{"formula": "orthorhombic CuSe2(010) on a monoclinic Ta2O5(100) substrate", "xc": "r²SCAN+rVV10", "remark": "this method failed a lab check: work of separation", "interfacial work of separation [J m⁻²]": 0.52}
{"formula": "monoclinic Y2Si2O7(010) on a cubic Mg2Sn(110) substrate", "xc": "r²SCAN+rVV10", "interfacial work of separation [J m⁻²]": 0.97, "minimum atom–atom distance between film and substrate [Å]": 1.93, "potential step due to the interface dipole [eV]": -2.30}
{"formula": "rhombohedral SnSb2Te4(0001) on a monoclinic ZrMo2O8(20-1) substrate", "xc": "r²SCAN+rVV10", "interfacial work of separation [J m⁻²]": 0.35, "minimum atom–atom distance between film and substrate [Å]": 2.97, "potential step due to the interface dipole [eV]": -0.81}
{"formula": "Pm-3m PrMg(110) on Fd-3m MgAl2O4(110)", "xc": "r²SCAN+rVV10", "remark": "this method failed a lab check: work of separation", "interfacial work of separation [J m⁻²]": 1.70}
{"formula": "tetragonal SrWO4(112) on a triclinic HfZrO4(001) [baddeleyite (001)] substrate", "xc": "r²SCAN+rVV10", "interfacial work of separation [J m⁻²]": 1.56, "minimum atom–atom distance between film and substrate [Å]": 2.02, "potential step due to the interface dipole [eV]": -0.22}
{"formula": "Cd(0001) on La2SiO5(−101) (X1 oxyorthosilicate structure)", "xc": "r²SCAN+rVV10", "remark": "this method failed a lab check: a work of adhesion's change between two substrates", "interfacial work of separation [J m⁻²]": 0.57, "work of adhesion (limited to the metal's work of cohesion) [J m⁻²]": 0.57, "contact angle [°]": 76}
{"formula": "P4/nmm BiOCl(001) on P63/mmc CuScO2(11-20)", "xc": "r²SCAN+rVV10", "interfacial work of separation [J m⁻²]": 0.49, "minimum atom–atom distance between film and substrate [Å]": 2.66, "potential step due to the interface dipole [eV]": 0.44}
{"formula": "cubic ThTe(110) on a hexagonal TlInS2(10-12) substrate", "xc": "r²SCAN+rVV10", "remark": "this method failed a lab check: work of separation", "interfacial work of separation [J m⁻²]": 1.45}